Simulation summary

Task: estimate the r²SCAN result for an O atom (bonded to 1 In, 1 Ga and 2 Zn; 3.17 Å from the defect) at an O vacancy (charge +2; the missing O was bonded to 2 In and 1 Zn; nearest metals Zn at 2.0 Å, In at 2.5 Å, In at 2.6 Å, Zn at 2.8 Å and Zn at 3.0 Å) in InGaZnO4 quenched into the amorphous state at 270 K ps⁻¹ (remark: not checked against measurements; a learned potential made the glass; includes a lasting rearrangement of the glass; without the cell's charged background, about 0.2 eV higher per unit of positive charge; with the core hole its sign may differ).
Answer: initial-state ΔBE(O 1s) vs. the O mean in the defect-free film 0.66 eV and initial-state O 1s core-level binding energy shift relative to the same atom in the defect-free structure 0.07 eV

Task: estimate the r²SCAN+rVV10//rev-vdW-DF2 result for CH3CH2CHC adsorbed on Si-terminated CoSi2(111) (remark: the same calculation in rev-vdW-DF2 missed its lab check).
Answer: E_f (vs. CH4(g), H2(g)) 4.13 eV